First-principles data

* calcium zirconium oxide (CaZrO₃) (Pnma): GGA-PBEsol hole conductivity effective mass (directional harmonic mean) 1.516 m_0